Calculated properties

Within r2SCAN, the (10-10) surface of LiC6 (space group P6/mmm) (14.9 Å film) is found to have a WF of 5.64 eV.
A (110) slab of NbNiSi (space group No. 216) (4.0 Å thick layer) was studied in PBE, where its WF equals 4.30 eV.
Within PBE, a (001) slab of HfTi<sub>2</sub>N<sub>3</sub> (space group No. 71) (4.6 Å thick layer) is found to have a WF of 3.41 eV.
Within RPBE, a (110) slab of white tin (elemental tin) (12.4 Å thick layer) is found to have a WF of 4.28 eV. When Sn (β, tetragonal, I41/amd) is measured, the work function is 4.38 eV (photoelectric).
Within PBEsol, a (001) slab of ReSi (rhenium monosilicide) (space group No. 198) (4.8 Å thick layer) is found to have a WF of 4.89 eV.
A (001) slab of ε-iron monosilicide (space group No. 198) (11.2 Å thick layer) was studied in PBE (remark: doubtful), where its WF equals 4.56 eV.
Within PBE, the (10-10) surface of Hf2CO (space group R-3m) (4.7 Å film) is found to have a WF of 3.82 eV.
A (001) slab of CoNiSi<sub>4</sub> (space group No. 12) (12.9 Å thick layer) was studied in r2SCAN, where its WF equals 5.08 eV.
Within PBE, a (001) film of WMo (about 10 Å thick ({211} on the underlying cubic axes)) is found to have a WF of 4.21 eV.
A (010) slab of PdNiGeSi (space group No. 26) (5.9 Å thick layer) was studied in PBE, where its WF equals 4.17 eV.
A (110) slab of FeCoNi (space group No. 107) (8.7 Å thick layer) was studied in PBEsol, where its WF equals 4.72 eV.
Within PBEsol, the (010) surface of WMoSi4 (space group Cmmm) (7.8 Å film) is found to have a WF of 4.47 eV.
An atomically thin sheet of CoCl<sub>2</sub> (cobalt dichloride) (space group No. 164) (thickness of 2 layers) was studied in LDA, where its WF equals 6.23 eV.
Within PBE, a (11-20) slab of Al<sub>2</sub>CS (space group No. 166) (8.0 Å thick layer) is found to have a WF of 4.76 eV.
The (100) surface of CoSb2O6 (space group P42/mnm) (7.0 Å film) was studied in PBEsol, where its WF equals 6.23 eV.
Within PBEsol, the (100) surface of Ag2CuSn (space group Pmn21) (7.1 Å film) is found to have a WF of 4.58 eV.
Within r2SCAN+rVV10, a (110) slab of NiSn (space group No. 62) (9.6 Å thick layer) is found to have a WF of 4.52 eV.
Within RPBE, a (010) slab of Cs<sub>2</sub>ZrPAs (space group No. 71) (5.3 Å thick layer) is found to have a WF of 2.38 eV.
Within rev-vdW-DF2, the (10-10) surface of PdTe2 (space group P-3m1) (17.7 Å film) is found to have a WF of 4.95 eV.
A (100) slab of CoPdSi<sub>2</sub> (space group No. 4) (4.6 Å thick layer) was studied in PBE, where its WF equals 4.72 eV.
A (100) slab of AuTlSe<sub>2</sub> (space group No. 119) (3.7 Å thick layer) was studied in LDA, where its WF equals 5.67 eV.
A (100) slab of Ni<sub>2</sub>GeSi (space group No. 31) (10.2 Å thick layer) was studied in optB88-vdW, where its WF equals 4.63 eV.
Within LDA, a (11-20) surface slab of BaSi<sub>2</sub> (barium silicide) (approximately 10 Å thick) is found to have a WF of 3.32 eV.
A (100) surface slab of CaPd<sub>2</sub>As<sub>2</sub> (about 9 Å thick, orientation given in the ordered crystal's axes, with antimony in place of the outermost arsenic) was studied in PBEsol, where its WF equals 4.26 eV.
A (11-20) slab of WP (tungsten monophosphide) (space group No. 187) (9.6 Å thick layer) was studied in LDA, where its WF equals 4.97 eV.
A (100) surface slab of ReCoB (~8 Å thick, outermost Co replaced by Pt) was studied in PBEsol, where its WF equals 5.54 eV.
Within rVV10, an atomically thin sheet of MnFeSSe (space group No. 25) (thickness of 2 layers) (remark: doubtful: the run may have ended in a false, metastable or unconverged electronic or spin state) is found to have a WF of 4.60 eV.
The (010) surface of ZrTi2N3 (space group Immm) (6.6 Å film) was studied in LDA, where its WF equals 3.16 eV.
A (10-10) slab of Lu<sub>4</sub>IrCuZn<sub>2</sub> (space group No. 166) (4.1 Å thick layer) was studied in r2SCAN, where its WF equals 3.19 eV.
A (100) surface slab of TiIrO<sub>4</sub> (~10 Å slab cut parallel to the {110} planes of the tetragonal parent structure) was studied in PBEsol, where its WF equals 5.93 eV.
The (010) surface of orthorhombic NiGe (space group Pnma) (5.2 Å film) was studied in PBE, where its WF equals 4.30 eV.
Within MS2, a (100) slab of PtCuAl<sub>4</sub> (space group No. 97) (6.1 Å thick layer) is found to have a WF of 4.46 eV.